With rev-vdW-DF2, we obtain for AlF$_2$I adsorbed on the Al/Co termination of CoAl(110) (remark: a pose with a barely broken bond is lower; some starts fell apart, so it may be short-lived) a smallest bond length between Al of the adsorbate and Co of the surface of 2.34 Å, a shortest adsorbate-surface Al-Al bond length of 2.81 Å, a smallest bond length between F of the adsorbate and Al of the surface of 1.95 Å, an intra-adsorbate Al–F bond length of 1.81 Å and an intra-adsorbate Al–I bond length of 2.50 Å.